Computed values

At the PBEsol on HSE06 geometries level, calcium replacing gallium adjacent to interstitial fluorine in alpha-gallium(III) nitride (charge -1, spin 1/2, about C1 symmetry, nucleus: Ca with 1 F at 2.19 Å and 4 N at 2.22 to 2.40 Å, part of the defect, 2.4 Å from the atom with the most spin) shows an integrated spin magnetization in the atom's Voronoi volume of 0.029 electrons. At the harmonic transition-state theory on optB88-vdW//rev-vdW-DF2 level, the reaction Al(CH2CHCH2)(N(CH3)2)* → Al(N(CH3)2)* + CH2CHCH2* on Al-terminated NiAl(100) (remark: the same calculation in rev-vdW-DF2 missed its lab check on barriers) shows a base-10 logarithm of the forward reaction rate constant in s⁻¹ at 200 °C of 4.8, a base-10 logarithm of the forward reaction rate constant in s⁻¹ at 300 °C of 6.3, a base-10 logarithm of the forward reaction rate constant in s⁻¹ at 400 °C of 7.3 and a log10 of the backward rate constant in site⁻¹ s⁻¹ at 300 °C and unit coverages of 2.5. According to RPBE//rev-vdW-DF2, the reaction Al(CH3)F2* → Al(CH3)F* + F* on Rh(100) (remark: this method puts whole depositions too far uphill) has a reaction energy relative to isolated adsorbed species, without coadsorbate interactions of 0.80 eV. At the DFT-HSE06 level, carbon replacing silicon adjacent to interstitial sodium in α-quartz silicon dioxide (P3_221) (charge 0, spin 1/2, about C1 symmetry, nucleus: O with 1 C at 1.37 Å, 1 Si at 1.65 Å and 1 Na at 2.77 Å, 1.37 Å from the atom with the most spin) shows a ¹⁷O A-tensor eigenvalue of smallest magnitude of 9.68 MHz, a ¹⁷O A-tensor eigenvalue of intermediate magnitude of 10.3 MHz, a ¹⁷O A-tensor eigenvalue of largest magnitude of -38.8 MHz and a core-polarisation term of the isotropic ¹⁷O HFCC of 11.6 MHz. According to DFT-HSE06, magnesium replacing germanium in α-quartz germanium oxide (P3_121) (charge +1, spin 3/2, about C2 symmetry, nucleus: O with 1 Ge at 1.75 Å and 1 Mg at 1.90 Å, 3.06 Å from the atom with the most spin, mean of 2 alike) (remark: a lower, rearranged state exists; the ground state is unsure) has a ¹⁷O isotropic hyperfine coupling constant of -10.6 MHz, an electron–nuclear dipolar coupling constant T for ¹⁷O (A∥ = A_iso + 2T) of -25.0 MHz, a nuclear quadrupole coupling constant of ¹⁷O of 7.73 MHz, an asymmetry parameter of the electric-field-gradient (EFG) tensor of 0.61, an integrated spin magnetization in the atom's Voronoi volume of 0.495 electrons and a s-orbital spin population in the atom's PAW sphere of 0.007 electrons. According to HSE06 at r2SCAN's lattice, phosphorus replacing tellurium adjacent to interstitial hydrogen in cubic cadmium(II) telluride (charge 0, C3v symmetry, local vibrational mode: the highest of 4, mainly a stretch of P-H) (remark: the structure may be metastable in r2SCAN) has a harmonic wavenumber for a supercell of 64 lattice sites with single-k-point sampling of 2334 cm^-1. According to r2SCAN with HSE06 band edges, Pt on Si's site in HfSiO4 (I41/amd) (remark: spin-orbit coupling matters here, and is left out; less sure for a partly filled d or f shell; the host's gap may be too narrow) has a (-2/-1) double acceptor level above the valence band of 4.21 eV and a (-2/-1) double acceptor level below the conduction band of 3.04 eV. At the rev-vdW-DF2 level, an ordered monolayer of the amine C8H19N (R-NH2 → RNH2*, R = octyl) on adsorbate-free Nb(110) surface (4.34 molecules/nm², 1 per cell) (remark: this kind of calculation missed its lab check; such changes were mostly too negative) shows a WF shift vs. uncoated substrate of -2.58 eV. According to DFT-r2SCAN, nitrogen replacing oxygen adjacent to interstitial hydrogen in cubic indium sesquioxide (μ_tot(q = +1) = 1 μB, μ_tot(q = 0) = 0 μB, q = +1 in a metastable atomic configuration) (remark: one charge is never the lowest (negative U); such energies were too low in their lab check) has a photon energy of vertical emission on electron capture at charge +1, if radiative of 0.68 eV. According to DFT (LDA), polar orthorhombic (Pca21) ZrO2 with Al on 3.12% of the cation sites and Cl on 1.56% of the anion sites (unstressed, a single quasi-random Zr31AlO63Cl supercell, uniform P reversal in which polar and spacer layers trade places) (remark: the same calculation in r2SCAN+rVV10 missed its lab check; real films switch at far lower fields) has an intrinsic E_c from the steepest slope of the path (forward) of 9.0 MV/cm and an E_c,int from the path's maximum slope, backward direction of 5.1 MV/cm. At the rev-vdW-DF2 level, the reaction Ti(N(CH3)2)2Cl2* → Ti(CH3NCH2)(N(CH3)2)Cl2* + H* on Si-terminated C54-TiSi2(111) precovered with 13.9 H per nm² (1.36 nm² of surface per periodic cell) (remark: this method missed its lab check on clean surfaces' barriers; the surface itself rearranges; may include a further rebuilding of the surface; it binds differently on the clean surface) shows a coverage-induced shift of the transition-state energy from its clean-surface value, both relative to the gas phase of 1.25 eV. According to DFT-HSE06, interstitial hydrogen adjacent to interstitial hydrogen in theta-aluminium oxide (charge -1, spin 1/2, about C1 symmetry, nucleus: O with 1 H at 1.50 Å and 3 Al at 1.84 to 1.92 Å, 1.5 Å from the atom with the most spin) (remark: this charge is never the stable one) has a ¹⁷O A-tensor eigenvalue of smallest magnitude of -98.8 MHz, a ¹⁷O A-tensor eigenvalue of intermediate magnitude of -99.2 MHz, a ¹⁷O A-tensor eigenvalue of largest magnitude of -210 MHz and a core-polarisation term of the isotropic ¹⁷O HFCC of 29.6 MHz. At the DFT-PBEsol level, Sr- and Mo-codoped o-HfO2 (Pca2₁), Sr at 6.25% and Mo at 6.25% of the cation sublattice (zero pressure, one Hf28Sr2Mo2O64 SQS) (remark: not checked against measurements) shows a calculated energy band gap (counting any defect levels) of 1.9 eV. At the HSE06 ΔSCF on r2SCAN geometries level, interstitial nickel in diamond-cubic germanium (at the measured lattice, charge 0, atom: Ge with 1 Ni at 2.40 Å and 4 Ge at 2.44 to 2.51 Å, 2.4 Å from the defect) (remark: such values missed their lab check; one k-point can split like atoms by about 0.3 eV) shows a Ge 2p XPS chemical shift relative to the defect-free host of -0.08 eV. According to r2SCAN+rVV10, the band of the antisymmetric deformation of CH3 bonded to three Ru (2 modes per cell) at the reacting site after the step SiMe3* → SiMe2* + Me* (earlier: SiMe3(NMe2) dissociates at its bond to NMe2) on bare Ru(0001) (1.0 nm² cell) (remark: such values missed their lab check in r2SCAN+rVV10; the product may have lower forms) has an intensity-weighted band centre (harmonic) of 1317 cm^-1 and a harmonic band position after H → D exchange of 955 cm^-1. According to optB88-vdW on rev-vdW-DF2 geometries, an ordered monolayer of the amine C4H11N (R-NH2 → RNH2*, R = butyl) on adsorbate-free Ir(111) surface (remark: not checked against measurements; a thicker slab probably binds a little more strongly; a small difference, which magnifies errors) has a differential reaction energy per molecule from 3.93 to 4.49 molecules/nm² (negative = favorable) of -0.9 eV and a differential reaction energy per molecule from 4.49 to 5.24 molecules/nm² (negative = favorable) of -0.8 eV.